Relaxed structures from a DFT study of a regular Ge-Ge bond near the interface of GeO2 on Ge(001) (model 2)

They can include metastable forms and reference structures, such as a clean host or a free molecule. Learned potentials proposed many of the starting structures, and made any amorphous part.

A reaction's end (Ge124H6O65), relaxed in r2SCAN:
195
Lattice="11.3532 0 0 0 11.3532 0 -0.3471 0.6245 28.2975" pbc="T T T"
O 11.092 2.488 0.059
Ge 4.554 4.334 0.101
O 6.173 8.168 0.099
O 0.62 8.361 0.133
Ge 7.612 1.652 0.184
O 3.967 9.779 0.311
O 9.84 10.156 0.86
O 9.523 4.492 0.996
Ge 5.19 8.96 1.329
Ge 2.895 5.705 1.425
Ge 5.838 2.826 1.537
Ge 11.05 9 1.514
Ge 8.382 5.704 1.629
Ge 8.695 11.331 1.62
Ge 2.229 0.748 1.738
Ge 0.362 2.433 1.731
Ge 1.355 4.403 2.829
Ge 4.114 7.28 2.841
Ge 9.793 7.301 2.83
Ge 6.894 10.14 2.8
Ge 4.174 1.634 2.94
Ge 1.274 10.209 2.976
Ge 9.909 1.494 3.106
Ge 6.955 4.373 3.062
Ge 11.241 5.847 4.221
Ge 8.305 8.669 4.249
Ge 5.558 0.168 4.327
Ge 5.534 5.897 4.348
Ge 2.698 8.687 4.285
Ge 8.441 2.98 4.402
Ge 2.784 3.095 4.357
Ge 11.251 0.113 4.547
Ge 9.872 4.439 5.738
Ge 1.271 7.261 5.708
Ge 4.142 10.085 5.731
Ge 1.373 1.622 5.783
Ge 6.969 1.577 5.775
Ge 4.135 4.489 5.805
Ge 6.987 7.271 5.761
Ge 9.727 10.04 5.777
Ge 8.423 5.84 7.149
Ge 2.753 0.171 7.17
Ge -0.073 3.027 7.178
Ge 5.561 3.028 7.176
Ge 2.691 5.884 7.184
Ge 11.185 8.641 7.16
Ge 5.555 8.685 7.167
Ge 8.372 11.503 7.193
Ge 1.275 10.109 8.537
Ge 4.148 1.595 8.601
Ge 9.826 1.591 8.568
Ge 1.308 4.441 8.621
Ge 6.99 4.443 8.579
Ge 9.813 7.228 8.619
Ge 4.137 7.277 8.595
Ge 6.959 10.102 8.609
Ge 2.73 3.014 10.028
Ge 8.41 3.022 9.974
Ge -0.112 5.833 10.046
Ge 5.555 5.84 10.014
Ge 8.364 8.647 10.001
Ge 2.697 8.71 9.956
Ge -0.111 11.526 9.997
Ge 5.564 11.543 10.015
Ge 1.303 1.597 11.447
Ge 6.974 1.646 11.404
Ge 9.806 4.406 11.44
Ge 1.336 7.283 11.406
Ge 4.118 10.107 11.376
Ge 9.802 10.071 11.373
Ge 4.147 4.429 11.467
Ge 6.946 7.256 11.467
Ge 8.351 11.499 12.724
Ge -0.118 8.665 12.792
Ge 5.452 8.667 12.836
Ge 2.773 11.533 12.819
Ge -0.13 3.01 12.876
Ge 5.584 3.037 12.907
Ge 8.39 5.82 12.861
Ge 2.754 5.899 12.862
Ge 6.874 10.164 14.133
Ge 9.75 1.496 14.165
Ge 1.295 4.514 14.246
Ge 9.878 7.214 14.238
Ge 1.361 10.052 14.15
Ge 4.188 1.559 14.301
Ge 6.996 4.454 14.381
Ge 4.106 7.285 14.413
Ge 8.228 8.599 15.367
Ge 2.762 3.091 15.545
Ge -0.03 11.51 15.451
Ge 8.369 2.873 15.628
Ge -0.139 5.84 15.793
Ge 5.905 6.21 15.814
Ge 2.622 8.701 15.762
Ge 5.551 11.435 15.774
O 7.111 7.468 16.141
H 3.618 3.948 16.49
Ge 1.165 1.79 16.782
O 8.77 9.521 16.776
Ge 10.055 3.994 16.947
Ge 7.04 1.524 17.154
Ge 10.385 10.101 17.179
Ge 1.031 7.465 17.256
Ge 4.041 10.067 17.256
O 0.011 2.933 17.525
O 5.636 5.853 17.545
O 4.413 8.299 17.754
O -0.092 8.716 17.855
O 5.948 2.659 18.062
Ge 2.561 0.526 18.307
O 10.093 11.3 18.446
O 9.181 4.245 18.475
O 1.652 6.625 18.711
Ge 5.354 7.181 18.689
H 6.18 10.274 18.722
Ge 8.487 0.509 18.899
O 5.179 10.369 18.873
O 3.395 1.893 19.167
O 7.607 10.321 19.156
H 5.184 11.216 19.403
Ge 5.016 2.405 19.509
O 1.592 10.969 19.481
O 6.721 7.813 19.631
O 4.426 6.34 19.933
Ge 9.865 4.226 20.075
H 8.629 1.29 20.199
Ge 1.181 5.894 20.234
O 5.731 0.976 20.298
O 10.787 5.707 20.273
O 10.858 2.824 20.434
O 1.891 4.283 20.501
Ge 7.364 9.192 20.475
O 5.177 3.626 20.716
O 8.489 3.992 21.115
Ge 1.077 11.247 21.115
Ge 5.062 5.299 21.177
O 8.869 8.881 21.255
O 10.722 10.977 21.336
Ge 0.968 3.045 21.369
O 1.679 1.475 21.582
O 1.601 6.894 21.609
O 6.403 10.02 21.709
O 6.572 5.866 21.841
Ge 5.767 11.628 21.913
O 1.812 9.972 22.037
O 4.003 8.322 22.324
Ge 9.799 9.915 22.36
Ge 7.918 4.941 22.452
O 3.907 5.408 22.477
Ge 3.002 6.886 22.649
O 4.198 11.342 22.594
O 6.537 1.503 22.83
Ge 3.333 9.857 22.846
O 9.261 5.939 22.934
O 0.546 3.624 22.962
O 10.479 8.627 23.311
O 8.821 10.996 23.337
O 7.447 3.976 23.821
Ge 9.38 7.384 23.898
O 7.734 8.003 24.014
O 0.557 11.083 24.184
Ge 6.758 2.452 24.273
H 1.233 10.397 24.319
O 2.634 6.981 24.359
Ge 0.944 3.289 24.625
O 2.978 9.763 24.575
O 2.601 2.726 24.731
Ge 8.478 11.265 25.035
O 7.91 1.562 25.234
O 5.369 2.869 25.226
O 5.114 8.167 25.337
O -0.09 2.135 25.437
O 0.709 4.831 25.374
O 10.208 7.071 25.382
Ge 3.36 8.225 25.369
Ge 6.824 8.531 25.42
O 7.139 10.257 25.575
Ge 0.122 11.772 25.726
Ge 3.808 2.762 25.987
O 9.864 11.15 26.101
Ge 10.779 5.658 26.204
O 9.375 4.652 26.509
O 7.522 7.58 26.706
O 2.529 8.14 26.884
O 1.296 11.316 26.941
O 3.839 1.301 26.961
O 3.451 4.137 27.012
H 6.582 1.765 27.23
O 5.326 6.092 27.622
O 0.187 6.301 27.631
Ge 2.669 11.783 27.967
Ge 9.144 3.837 28.05
Ge 6.588 7.218 28.147
Ge 1.307 7.594 28.061

A reaction's end (Ge124H6O65), relaxed in r2SCAN:
195
Lattice="11.3532 0 0 0 11.3532 0 -0.3471 0.6245 28.2975" pbc="T T T"
O 11.107 2.503 0.052
Ge 4.568 4.3 0.079
O 6.191 8.149 0.095
Ge 7.632 1.648 0.17
O 0.69 8.394 0.175
O 3.975 9.764 0.293
O 9.867 10.154 0.867
O 9.533 4.471 1.031
Ge 5.197 8.945 1.315
Ge 2.906 5.673 1.416
Ge 5.855 2.81 1.533
Ge 11.074 9.004 1.536
Ge 8.395 5.699 1.634
Ge 8.708 11.323 1.615
Ge 2.245 0.737 1.735
Ge 0.373 2.424 1.726
Ge 1.37 4.387 2.836
Ge 4.123 7.261 2.833
Ge 9.814 7.294 2.833
Ge 6.908 10.125 2.795
Ge 4.191 1.62 2.942
Ge 1.294 10.21 2.997
Ge 9.921 1.486 3.106
Ge 6.965 4.364 3.061
Ge 11.26 5.838 4.228
Ge 5.578 0.154 4.329
Ge 5.548 5.885 4.35
Ge 2.719 8.674 4.292
Ge 8.326 8.66 4.252
Ge 8.454 2.973 4.404
Ge 2.804 3.081 4.362
Ge 11.265 0.114 4.559
Ge 9.89 4.429 5.745
Ge 1.293 7.25 5.718
Ge 4.169 10.069 5.74
Ge 1.394 1.615 5.795
Ge 6.989 1.565 5.782
Ge 4.156 4.475 5.812
Ge 7.013 7.253 5.761
Ge 9.747 10.03 5.787
Ge 2.777 0.16 7.177
Ge -0.054 3.021 7.187
Ge 5.58 3.014 7.189
Ge 8.446 5.827 7.164
Ge 2.716 5.871 7.195
Ge 11.208 8.632 7.173
Ge 5.591 8.665 7.173
Ge 8.393 11.492 7.204
Ge 4.169 1.577 8.621
Ge 9.852 1.579 8.577
Ge 1.331 4.431 8.633
Ge 7.013 4.423 8.596
Ge 9.841 7.217 8.637
Ge 4.175 7.259 8.601
Ge 1.305 10.1 8.55
Ge 6.99 10.08 8.624
Ge 2.743 2.999 10.047
Ge 8.432 2.995 9.991
Ge 5.582 5.821 10.035
Ge 8.404 8.642 10.031
Ge 2.745 8.703 9.957
Ge -0.08 11.524 10.01
Ge 5.583 11.509 10.028
Ge -0.075 5.826 10.065
Ge 7.001 1.593 11.413
Ge 9.836 4.388 11.44
Ge 1.401 7.281 11.407
Ge 4.143 10.085 11.418
Ge 9.861 10.069 11.403
Ge 1.327 1.582 11.486
Ge 4.165 4.402 11.486
Ge 6.979 7.242 11.482
Ge -0.005 8.69 12.801
Ge 8.388 11.47 12.766
Ge -0.115 3.002 12.905
Ge 5.582 2.959 12.894
Ge 8.435 5.806 12.853
Ge 2.796 5.902 12.887
Ge 5.485 8.643 12.877
Ge 2.796 11.514 12.873
Ge 9.761 1.493 14.214
Ge 9.956 7.246 14.163
Ge 6.914 10.126 14.189
Ge 6.991 4.399 14.282
Ge 1.31 4.533 14.256
Ge 1.41 10.07 14.275
Ge 4.2 1.518 14.373
Ge 4.151 7.266 14.482
Ge 8.307 8.534 15.355
Ge 8.332 2.9 15.612
Ge 2.753 3.096 15.561
Ge -0.062 11.497 15.556
Ge -0.134 5.906 15.775
Ge 5.995 6.103 15.769
Ge 5.645 11.424 15.848
O 7.445 7.105 15.923
Ge 2.677 8.693 15.904
H 3.589 3.938 16.536
Ge 1.023 1.936 16.784
Ge 9.931 4.149 16.907
O 8.805 9.319 16.859
Ge 7.025 1.596 17.194
Ge 1.021 7.477 17.324
Ge 4.446 9.73 17.285
Ge 10.341 10.071 17.277
O 5.202 8.106 17.358
O -0.127 3.078 17.487
O 5.922 5.624 17.499
H 3.406 11.653 17.598
O 5.806 2.619 18.045
O -0.015 8.776 17.96
Ge 2.361 1.03 18.478
O 9.097 4.379 18.457
O 9.947 11.229 18.542
Ge 5.704 6.99 18.605
O 1.645 6.631 18.764
Ge 8.322 0.457 18.923
O 4.356 9.913 19.049
O 7.268 10.379 18.982
O 3.246 2.325 19.311
H 4.735 10.76 19.344
O 1.587 11.201 19.518
Ge 4.964 2.438 19.56
O 6.956 7.673 19.63
O 4.588 6.314 19.792
Ge 9.8 4.301 20.048
O 5.43 0.86 20.21
H 8.437 1.156 20.276
O 10.705 5.792 20.268
Ge 1.097 5.958 20.289
Ge 7.294 9.249 20.302
O 10.8 2.902 20.431
O 1.792 4.361 20.591
O 5.35 3.645 20.739
O 8.872 9.118 21.008
O 8.411 4.054 21.062
Ge 5.092 5.322 21.143
Ge 1.079 11.344 21.181
Ge 0.868 3.122 21.439
O 10.732 11.101 21.407
O 6.328 9.969 21.604
O 1.634 1.58 21.682
O 1.53 6.964 21.654
Ge 5.703 11.581 21.828
O 6.524 5.912 21.945
O 1.839 10.021 21.996
O 3.835 5.407 22.341
O 3.979 8.305 22.337
Ge 9.742 9.963 22.274
Ge 7.88 4.942 22.456
Ge 2.968 6.882 22.644
O 6.544 1.488 22.662
O 4.246 11.305 22.737
O 9.24 5.91 22.948
Ge 3.322 9.843 22.861
O 0.414 3.682 23.029
O 10.41 8.617 23.158
O 8.75 10.961 23.318
O 7.442 3.912 23.785
Ge 9.367 7.391 23.852
O 7.72 7.999 23.993
Ge 6.709 2.385 24.154
O 0.557 11.061 24.209
O 2.659 6.897 24.369
H 1.24 10.385 24.37
O 2.909 9.693 24.576
O 2.52 2.709 24.735
Ge 0.872 3.299 24.671
Ge 8.437 11.233 25.016
O 5.287 2.79 25.067
O 7.822 1.512 25.174
O 10.251 7.104 25.314
O 5.1 8.145 25.332
O -0.164 2.122 25.447
Ge 3.347 8.171 25.367
Ge 6.81 8.501 25.407
O 0.701 4.817 25.483
O 7.118 10.221 25.59
Ge 0.085 11.764 25.733
Ge 3.784 2.726 25.935
O 9.823 11.135 26.085
Ge 10.751 5.707 26.21
O 9.342 4.71 26.529
O 7.521 7.544 26.684
O 3.823 1.277 26.928
O 2.534 8.09 26.89
O 3.499 4.114 26.969
O 1.257 11.333 26.962
H 6.609 1.78 27.202
O 5.34 6.073 27.625
O 0.102 6.378 27.651
Ge 2.666 11.768 27.956
Ge 9.155 3.848 28.053
Ge 6.604 7.199 28.139
Ge 1.308 7.588 28.079

A reaction's end (Ge124H6O65), relaxed in r2SCAN:
195
Lattice="11.3532 0 0 0 11.3532 0 -0.3471 0.6245 28.2975" pbc="T T T"
O 11.109 2.5 0.055
Ge 4.565 4.316 0.097
O 6.21 8.162 0.11
Ge 7.628 1.659 0.179
O 0.68 8.411 0.171
O 3.98 9.774 0.31
O 9.86 10.164 0.874
O 9.538 4.474 1.034
Ge 5.206 8.954 1.322
Ge 2.898 5.696 1.41
Ge 5.857 2.826 1.543
Ge 11.072 9.017 1.536
Ge 8.4 5.706 1.631
Ge 8.705 11.337 1.621
Ge 2.253 0.748 1.736
Ge 0.379 2.431 1.727
Ge 1.37 4.401 2.83
Ge 4.122 7.273 2.83
Ge 9.813 7.303 2.833
Ge 6.907 10.139 2.8
Ge 4.193 1.635 2.947
Ge 1.296 10.222 2.993
Ge 9.925 1.498 3.106
Ge 6.97 4.379 3.067
Ge 11.26 5.847 4.225
Ge 5.578 0.168 4.332
Ge 5.546 5.902 4.347
Ge 2.72 8.686 4.287
Ge 8.325 8.672 4.251
Ge 8.46 2.985 4.404
Ge 2.804 3.097 4.36
Ge 11.268 0.124 4.556
Ge 9.894 4.439 5.745
Ge 1.294 7.261 5.712
Ge 4.165 10.083 5.737
Ge 1.394 1.627 5.792
Ge 6.992 1.579 5.778
Ge 4.155 4.493 5.808
Ge 7.005 7.272 5.761
Ge 9.748 10.042 5.781
Ge 2.776 0.172 7.175
Ge -0.05 3.029 7.188
Ge 5.584 3.033 7.177
Ge 8.444 5.842 7.151
Ge 2.712 5.883 7.192
Ge 11.209 8.644 7.163
Ge 5.582 8.685 7.177
Ge 8.395 11.505 7.198
Ge 1.302 10.108 8.544
Ge 4.173 1.599 8.603
Ge 9.853 1.586 8.577
Ge 1.332 4.44 8.634
Ge 7.016 4.441 8.585
Ge 9.837 7.229 8.618
Ge 4.163 7.274 8.601
Ge 6.987 10.104 8.621
Ge 2.755 3.009 10.041
Ge 8.437 3.017 9.98
Ge 5.584 5.839 10.021
Ge 2.726 8.709 9.963
Ge 8.401 8.652 10.01
Ge -0.081 11.525 10.01
Ge 5.589 11.552 10.018
Ge -0.094 5.833 10.051
Ge 7.007 1.642 11.415
Ge 9.832 4.399 11.447
Ge 1.359 7.281 11.406
Ge 4.141 10.121 11.378
Ge 9.843 10.066 11.395
Ge 1.329 1.594 11.468
Ge 4.183 4.42 11.475
Ge 6.979 7.26 11.467
Ge 8.392 11.499 12.738
Ge -0.075 8.655 12.82
Ge 5.501 8.7 12.821
Ge 2.797 11.526 12.847
Ge -0.102 3.012 12.895
Ge 5.617 3.027 12.923
Ge 8.412 5.814 12.861
Ge 2.77 5.887 12.85
Ge 9.784 1.493 14.188
Ge 9.91 7.187 14.241
Ge 1.385 10.054 14.202
Ge 6.931 10.158 14.158
Ge 4.224 1.545 14.32
Ge 1.339 4.507 14.266
Ge 4.141 7.3 14.347
Ge 7.03 4.449 14.393
Ge 8.274 8.569 15.381
Ge -0.017 11.507 15.509
Ge 8.403 2.874 15.648
Ge 2.809 3.083 15.562
Ge -0.106 5.827 15.811
Ge 5.898 6.244 15.752
Ge 2.667 8.66 15.775
Ge 5.632 11.459 15.797
O 7.119 7.462 16.14
H 3.667 3.946 16.496
Ge 1.247 1.753 16.811
O 8.837 9.4 16.823
Ge 10.126 3.952 16.964
Ge 7.039 1.58 17.195
Ge 4.053 10.095 17.176
Ge 10.386 10.113 17.246
Ge 1.042 7.468 17.282
O 5.389 6.058 17.458
O 0.081 2.897 17.55
O 0.017 8.784 17.895
O 5.883 2.685 18.038
O 4.738 8.827 18.302
Ge 2.603 0.496 18.419
O 9.22 4.226 18.46
O 9.97 11.254 18.511
Ge 5.438 7.268 18.733
O 1.686 6.686 18.751
Ge 8.339 0.449 18.929
O 7.332 10.345 18.996
O 3.354 1.932 19.185
Ge 5.009 2.358 19.522
O 1.372 11.148 19.486
O 6.876 7.702 19.653
H 4.392 9.647 19.759
O 4.461 6.425 19.936
Ge 9.845 4.266 20.085
O 5.711 0.92 20.225
O 10.76 5.761 20.231
H 8.506 1.175 20.257
Ge 1.152 5.945 20.254
Ge 7.336 9.252 20.34
H 2.955 9.655 20.259
O 3.773 10.169 20.305
O 10.83 2.883 20.526
O 1.859 4.336 20.503
O 5.154 3.65 20.666
O 8.405 4.068 21.034
O 8.905 9.074 21.052
Ge 5.013 5.306 21.165
Ge 1.038 11.361 21.189
Ge 0.96 3.123 21.426
O 10.697 11.139 21.463
O 1.559 6.955 21.624
O 6.383 9.984 21.64
O 1.693 1.565 21.661
Ge 5.738 11.599 21.837
O 6.481 5.851 21.932
O 1.814 10.056 22.039
Ge 9.742 9.964 22.32
Ge 7.868 4.933 22.443
O 3.809 5.39 22.423
O 3.969 8.302 22.386
O 6.564 1.506 22.71
Ge 2.954 6.883 22.683
Ge 3.358 9.892 22.83
O 4.324 11.336 22.826
O 9.219 5.939 22.89
O 0.575 3.745 23.012
O 10.416 8.623 23.203
O 8.739 10.953 23.358
O 7.499 3.913 23.799
Ge 9.354 7.385 23.849
O 7.707 7.996 23.997
Ge 6.738 2.399 24.19
O 0.552 11.054 24.216
O 2.616 6.932 24.399
H 1.266 10.406 24.363
O 2.922 9.736 24.554
Ge 0.93 3.311 24.666
O 2.562 2.692 24.766
O 5.339 2.852 25.126
Ge 8.446 11.242 25.056
O 7.838 1.523 25.224
O 10.233 7.072 25.305
O -0.144 2.138 25.396
Ge 3.337 8.222 25.359
O 5.093 8.16 25.356
Ge 6.805 8.51 25.413
O 0.726 4.815 25.498
O 7.138 10.22 25.635
Ge 0.102 11.784 25.728
Ge 3.824 2.737 25.964
O 9.845 11.165 26.112
Ge 10.762 5.695 26.21
O 9.354 4.7 26.533
O 7.518 7.539 26.682
O 2.526 8.151 26.889
O 3.871 1.287 26.959
O 3.493 4.115 27
O 1.28 11.374 26.96
H 6.599 1.784 27.219
O 5.333 6.087 27.638
O 0.107 6.394 27.643
Ge 2.688 11.784 27.961
Ge 9.157 3.848 28.058
Ge 6.607 7.205 28.14
Ge 1.308 7.613 28.064

A reaction's end (Ge124H6O65), relaxed in r2SCAN:
195
Lattice="11.3532 0 0 0 11.3532 0 -0.3471 0.6245 28.2975" pbc="T T T"
O 11.121 2.463 0.037
Ge 4.604 4.301 0.12
O 6.25 8.126 0.1
Ge 7.644 1.627 0.181
O 0.859 8.529 0.242
O 4.023 9.748 0.242
O 9.906 10.148 0.869
O 9.566 4.403 1.082
Ge 5.231 8.935 1.288
Ge 2.918 5.683 1.368
Ge 5.893 2.802 1.552
Ge 8.446 5.673 1.634
Ge 11.125 9.025 1.556
Ge 8.741 11.31 1.617
Ge 2.29 0.709 1.713
Ge 0.413 2.393 1.703
Ge 1.408 4.368 2.799
Ge 4.149 7.248 2.799
Ge 9.87 7.274 2.811
Ge 6.946 10.1 2.78
Ge 4.231 1.592 2.931
Ge 1.338 10.211 3.015
Ge 9.968 1.466 3.098
Ge 7.01 4.353 3.069
Ge -0.046 5.807 4.205
Ge 8.372 8.632 4.229
Ge 5.621 0.125 4.315
Ge 2.845 3.061 4.335
Ge 5.575 5.873 4.327
Ge 2.762 8.649 4.273
Ge 8.504 2.95 4.391
Ge -0.044 0.106 4.564
Ge 9.947 4.394 5.726
Ge 1.346 7.212 5.693
Ge 7.053 7.228 5.738
Ge 4.22 10.028 5.716
Ge 7.043 1.531 5.759
Ge 1.45 1.593 5.786
Ge 4.201 4.446 5.789
Ge 9.799 9.994 5.766
Ge 8.491 5.789 7.124
Ge -0.087 8.591 7.146
Ge 2.834 11.465 7.149
Ge 0.001 2.985 7.175
Ge 5.636 2.981 7.157
Ge 2.76 5.83 7.175
Ge 5.634 8.634 7.16
Ge 8.444 11.451 7.179
Ge 1.372 10.045 8.53
Ge 4.239 1.524 8.573
Ge 9.914 1.523 8.552
Ge 1.388 4.381 8.619
Ge 7.077 4.382 8.564
Ge 4.221 7.212 8.581
Ge 9.893 7.166 8.588
Ge 7.043 10.046 8.603
Ge 2.813 2.92 9.997
Ge 8.498 2.947 9.955
Ge -0.045 5.768 10.027
Ge 5.64 5.774 9.999
Ge 2.794 8.639 9.957
Ge 8.463 8.586 9.977
Ge -0.015 11.461 9.985
Ge 5.655 11.489 10.009
Ge 1.397 1.522 11.449
Ge 7.087 1.571 11.407
Ge 4.249 4.307 11.419
Ge 9.894 4.319 11.424
Ge 1.412 7.199 11.384
Ge 7.047 7.198 11.434
Ge 4.221 10.047 11.372
Ge 9.916 9.99 11.356
Ge 8.5 11.43 12.716
Ge 2.815 5.74 12.773
Ge 8.459 5.727 12.82
Ge -0.023 8.579 12.794
Ge 5.605 8.638 12.818
Ge 2.859 11.444 12.828
Ge -0.026 2.944 12.883
Ge 5.679 2.946 12.904
Ge 9.897 1.409 14.188
Ge 4.22 7.12 14.204
Ge 9.956 7.087 14.193
Ge 1.456 9.953 14.175
Ge 7.067 10.107 14.16
Ge 4.298 1.452 14.299
Ge 1.409 4.416 14.281
Ge 7.096 4.37 14.376
Ge 8.351 8.456 15.38
Ge 0.082 11.4 15.54
Ge 8.483 2.798 15.612
Ge 2.894 2.977 15.574
Ge 2.751 8.428 15.601
Ge 5.92 6.156 15.724
Ge -0.063 5.77 15.799
Ge 5.76 11.41 15.772
O 7.073 7.447 16.074
H 3.758 3.856 16.485
Ge 1.333 1.67 16.866
O 9.02 9.05 16.896
Ge 4.206 9.838 16.868
Ge 10.181 3.883 16.955
Ge 7.091 1.593 17.206
Ge 1.131 7.414 17.239
Ge 10.452 9.998 17.244
H 3.136 10.843 17.345
O 5.33 6.062 17.411
O 0.15 2.846 17.518
O 0.287 8.842 17.9
O 5.955 2.763 17.99
O 4.585 8.817 18.301
O 9.237 4.041 18.44
O 9.981 11.138 18.484
O 1.725 6.571 18.69
Ge 5.341 7.284 18.686
O 7.309 10.341 18.91
Ge 8.377 11.757 18.911
Ge 2.397 0.977 18.953
O 3.395 2.412 19.267
Ge 5.107 2.562 19.519
O 6.794 7.697 19.593
H 3.086 10.172 19.551
O 3.435 11.066 19.655
O 0.929 0.896 19.895
O 4.396 6.44 19.902
O 10.636 5.903 19.997
Ge 9.676 4.432 20.078
O 5.789 1.094 20.174
Ge 1.027 5.977 20.189
H 8.569 1.092 20.252
Ge 7.199 9.263 20.266
O 1.584 4.342 20.582
O 5.343 3.797 20.72
O 8.095 4.508 20.783
O 10.462 3.175 21.017
O 8.728 9.087 21.069
Ge 4.96 5.422 21.2
O 6.164 10.001 21.493
Ge 0.762 11.677 21.539
O 1.368 7.021 21.553
O 10.455 11.203 21.578
Ge 5.631 11.648 21.717
Ge 0.687 3.369 21.753
O 1.685 10.24 21.879
O 6.291 6.002 22.176
O 3.755 8.423 22.177
O 3.625 5.467 22.318
O 1.231 1.814 22.354
Ge 7.731 5.045 22.401
Ge 9.554 9.947 22.354
Ge 2.794 6.976 22.564
O 4.121 11.435 22.564
Ge 3.181 9.987 22.728
O 6.487 1.395 22.751
O 9.147 5.953 22.861
O 10.342 8.627 23.167
O 0.595 4.214 23.286
O 8.533 10.856 23.436
O 7.533 3.84 23.639
Ge 9.327 7.372 23.848
O 7.696 8.022 24.027
Ge 6.708 2.397 24.141
O 0.474 11.04 24.209
O 2.541 7.036 24.296
H 1.194 10.405 24.386
O 2.879 9.809 24.473
O 2.537 2.729 24.841
Ge 0.945 3.445 24.823
O 5.325 2.92 25.069
Ge 8.378 11.258 25.119
O 7.784 1.55 25.228
O 10.309 7.019 25.225
O -0.179 2.199 25.337
O 5.055 8.215 25.29
Ge 3.301 8.282 25.276
Ge 6.777 8.526 25.435
Ge 0.073 11.857 25.701
O 7.118 10.217 25.774
O 0.792 4.793 25.913
Ge 3.852 2.743 25.975
O 9.82 11.243 26.122
Ge 10.745 5.751 26.313
O 9.324 4.758 26.589
O 7.504 7.497 26.65
O 2.489 8.18 26.805
O 3.92 1.272 26.938
O 1.304 11.444 26.883
O 3.531 4.096 27.036
H 6.611 1.751 27.224
O 5.369 6.061 27.645
O -0.063 6.631 27.715
Ge 2.716 11.767 27.92
Ge 1.331 7.664 28.049
Ge 9.165 3.816 28.068
Ge 6.65 7.169 28.141
